- La3AuAl3Si2 (space group P-62m): PET-OMat-S (machine-learned potential) arithmetic mean of the Voigt and Reuss shear moduli 33.97 GPa, modulus of elasticity (Hill average) 88.16 GPa, C11 97.18 GPa, C12 57.92 GPa, C13 52.42 GPa, C33 140.1 GPa
- TiAgBr6 (space group P-1): r2SCAN atomic volume 31 Å^3/atom
- NiPbO3 (space group R-3): r2SCAN (remark: doubtful: two programs disagree under PBEsol) D_calc 6.827 g/cm³, c-axis length 21.98 Å
- Rh2Ga2Ge (space group P-3m1): HSE06 density of states within about 0.2 eV of the Fermi energy 0.348 states/eV per atom
- Cu2FeI4 (space group I-42m): HISS max. atomic spin moment m_s 3.700 μB
- SnGe6Pb (space group R3m): r2SCAN lowest zone-center optical phonon frequency (negative if imaginary) 22.97 cm⁻¹
- PbHgS2 (space group P3m1): MS2 orientationally averaged effective hole mass (harmonic average) 0.334 m_e
- Ge7C (space group Amm2), -0.8% isotropic strain within the (001) plane: HSE06 density of states within about 0.2 eV of the Fermi energy 0.047 states/eV per atom, energy relative to the unstrained structure 1.248 meV per atom, mean in-plane normal stress in the tension-positive convention -1.294 GPa
- ScZn3 (space group Pm-3m): HSE06 calculated band-gap energy 0.0 eV
- Sr2LaNbO6 (space group Fm-3m): HSE06 atomic volume 16 Å^3/atom
- NbV3Se10 (space group P1): LDA density of states within about 0.4 eV of the Fermi energy 0.687 states/eV per atom
- ordered In0.25Al0.75Sb (space group Cm): r2SCAN+D4 E_form -0.2 eV per atom
- La2Rh (space group P-3m1): PBEsol bulk resistivity at room temperature 56 μΩ cm
- MoCo (space group P4/mmm): HSE06 (remark: without LO-TO splitting) highest phonon wavenumber at q = 0 (without LO–TO splitting) 251 cm⁻¹
- Lu2Ru3Pt (space group R-3m): WC (remark: doubtful: it includes the strain energy of another functional's geometry) E_form -0.5 eV per atom
- Ta3In (space group P4/mmm): optB88-vdW lowest zone-center optical phonon frequency (negative if imaginary) 104.4 cm⁻¹